{"compound": "Si3As2S3", "space_group": "C2", "method": "r2SCAN+rVV10", "total magnetic moment per atom [μ_B/atom]": 0.0}